{"compound": "h-BN", "system": "antisite boron on the nitrogen sublattice, at the measured lattice, charge +1, spin 1/2, about C1 symmetry, nucleus: N with 3 B at 1.44 to 1.47 Å, 2.81 Å from the atom with the most spin", "method": "DD-PBE0 on HSE06 geometries", "remark": "the state is in doubt", "a_iso(¹⁴N) [MHz]": 9.09, "¹⁴N anisotropic hyperfine constant b (A∥ = a + 2b) [MHz]": 2.47, "¹⁴N NQCC [MHz]": -0.47, "net unpaired spin inside the atomic Voronoi polyhedron [electrons]": 0.035}
{"compound": "cubic AlAs", "space_group": "F-43m", "system": "struck Al lattice atom, coordination 4 As, 144-atom box, 0 K, recoil angle ≈3° to [100] and 53° to a PKA-to-neighbor bond vector, impact parameter b = 1.8 Å for As 4.3 Å ahead", "method": "r2SCAN molecular dynamics", "highest kinetic energy reached by any atom except the primary knock-on atom after a recoil of 20.6 eV [eV]": 6.0, "highest kinetic energy reached by any atom except the primary knock-on atom after a recoil of 22.6 eV [eV]": 7.9, "highest kinetic energy reached by any atom except the primary knock-on atom after a recoil of 24.8 eV [eV]": 10.5}
{"compound": "amorphous In-Ga-O with In:Ga = 1:1", "system": "Ga atom (neighbours O at 1.82, 1.91, 1.94 and 2.03 Å; H at 1.62 Å; nearest metal Ga at 2.99 Å; 1.62 Å from the defect) at interstitial H (charge -1; as H on metal; nearest metals Ga at 1.6 Å, In at 2.0 Å, Ga at 2.7 Å, In at 2.7 Å and Ga at 3.3 Å)", "method": "HSE06 on r2SCAN geometries", "remark": "such values missed their lab check; a learned potential made the glass; usually not the lowest form at this charge", "C_Q (e²qQ/h) of ⁷¹Ga [MHz]": -10.5, "quadrupolar asymmetry": 0.35}
{"compound": "GaAs", "system": "tantalum dopant on a gallium site, charge +1, spin 1/2, about D2d symmetry, nucleus: Ta with 4 As at 2.50 Å, part of the defect and with the most spin", "method": "PBEsol on HSE06 geometries", "net unpaired spin inside the atomic Voronoi polyhedron [electrons]": 0.703}
{"compound": "unmodified AlN (10-10) surface", "system": "ordered monolayer of the alcohol C18H38O (R-OH → RO* + H*, R = octadecyl, H* on a surface anion), packing density 3.24 molecules/nm², 1 per supercell", "method": "optB88-vdW on rev-vdW-DF2 geometries", "remark": "not checked against measurements", "SAM formation energy per molecule vs the unfunctionalized surface and gas-phase precursor (negative if exothermic) [eV]": -5.24}
{"compound": "cubic BAs", "system": "titanium interstitial, minimum-energy geometry along the jump path", "method": "HSE06", "remark": "not checked against measurements", "relaxation volume ΔV_rel of the 0 charge state [Å3]": 15.6}
{"compound": "ordered Hf0.5Zr0.5O2", "space_group": "Pc", "system": "lanthanum dopant on a hafnium site adjacent to a titanium dopant on a hafnium site, polar orthorhombic phase, Hf and Zr in alternate (001) planes, charge -1, atom: O with 1 Ti at 1.81 Å, 1 Zr at 2.22 Å and 1 La at 2.44 Å, 1.8 Å from the defect", "method": "HSE06 ΔSCF on r2SCAN geometries", "remark": "such values missed their lab check", "O 1s core-level shift relative to the same site in the perfect crystal [eV]": -0.18, "O 1s core-level binding energy shift relative to the average over O sites in the perfect crystal [eV]": -0.42}
{"compound": "bare monoclinic HfO2(-111)", "system": "C atom (in C2F3O2; bonded to 2 O and C) of reacted CF3COOH (split into C2F3O2 (on Hf) and H (on O)), coverage 0.76 per nm²", "method": "PBEsol ΔSCF on r2SCAN+rVV10 geometries", "remark": "its lab check passed, but had no case like this; other products may be lower; less sure, as electrons probably drifted into a level that the hole pulls down", "binding energy Eb of the carbon 1s level with respect to the vacuum level of the surface without adsorbates (calibrated to one measured line) [eV]": 294.06}
{"compound": "Hf at the Σ13 (510)[001] STGB in bcc Mo", "system": "lowest-energy site, one solute atom per 0.76 nm²", "method": "r2SCAN", "minimum Hf-Mo distance from the solute [Å]": 2.99, "net Bader charge of the Hf solute [e]": 1.35, "Hf solute Voronoi volume [Å3]": 20.0}
{"compound": "sapphire (Al2O3)", "system": "carbon interstitial, defect charge -2, conc. 1E20 cm-3, w/o free-carrier scattering, directional avg.", "method": "PBEsol (partly with r2SCAN force constants) + T-matrix and Boltzmann transport", "remark": "the same calculation in r2SCAN missed its lab check on dopants that give free carriers; the defect's scattering is probably a little low", "κL (300 K, boundary MFP 20 nm) [W/mK]": 9.90, "κL (300 K, boundary MFP 100 nm) [W/mK]": 14.9, "κL (300 K, boundary MFP 1000 nm) [W/mK]": 21.2}
{"compound": "In-Ga-Zn oxide (amorphous, 1:4:1 metal atomic ratio)", "system": "H atom (neighbours Ga at 1.56 Å (which has 3 O); nearest O at 2.57 and 2.72 Å) at an O vacancy holding two H (charge +2; as one H on metal and a hydroxyl; the missing O was bonded to 3 Ga; nearest metals Ga at 1.5 Å, Zn at 2.9 Å, Ga at 3.0 Å, Ga at 3.0 Å and Ga at 3.0 Å)", "method": "r2SCAN", "remark": "such values missed their lab check, which had only other elements; a learned potential made the glass; includes a lasting rearrangement of the glass", "C_Q (e²qQ/h) of ²H [MHz]": 0.075, "quadrupolar asymmetry": 0.04}
{"compound": "cubic Ni3Al", "space_group": "Pm-3m", "system": "disorder due to antisite defects, Bragg–Williams order parameter 0.90, with 1 for perfect order and 0 for complete disorder, initialized ferromagnetically", "method": "PBEsol", "typical nearest-neighbor distance d(Al–Al) [Å]": 3.43, "typical dNN(Al→Ni) [Å]": 2.46, "typical nearest-neighbor distance d(Ni–Ni) [Å]": 2.46}
{"compound": "Al3Hf", "space_group": "I4/mmm", "system": "free-standing 1.16 nm thick (101) film, D022 structure, 13 atomic layers, both faces Al-terminated and cut 0.90 Å above the next Al layer", "method": "RPBE on rescaled r2SCAN geometries", "remark": "partly reconstructed from the ideal cut", "density of states at the Fermi level [states/(eV atom)]": 0.273}
{"compound": "GaN", "system": "magnesium dopant on a gallium site adjacent to a gallium vacancy defect, spin-polarized, total moment 2 μB at charge state 0 and 3 μB at charge state -1, not the lowest-energy structure but a metastable one at charge state 0", "method": "HISS", "remark": "may be a broken-symmetry spin state; the spin is unsure; such values missed their lab check", "vertical emission energy for radiative electron capture at charge state 0 [eV]": 1.82, "E_opt (vertical), electron photoionization to the conduction band from charge -1 [eV]": 3.17, "classical (Franck-Condon) emission energy for radiative hole capture at charge -1 [eV]": 0.89, "vertical absorption energy for exciting a valence band electron to the defect at charge 0 [eV]": 2.24}
{"compound": "(111) surface of silicon with one H atop every top-layer Si atom", "system": "etch step (*Si)GeCl3 + Cl(g) → *Si• + GeCl4(g) (Cl• breaking the last Ge-Si back bond, from the Ge side), periodic surface cell, 1.15 nm² in area", "method": "r2SCAN+rVV10", "remark": "this method missed its lab check on barriers; its electronic state is in doubt; semilocal DFT tends to lower or remove radicals' barriers", "reverse reaction barrier with the products still adsorbed [eV]": 1.18}
{"compound": "t-ZrO2", "system": "beryllium dopant on a zirconium site", "method": "DD-RSH-CAM", "triple donor level (+2/+3) above Ev [eV]": 2.20, "triple donor level (+2/+3) below Ec [eV]": 4.44, "transition level (-2/+2) above Ev [eV]": 2.33, "transition level (-2/+2) below Ec [eV]": 4.31}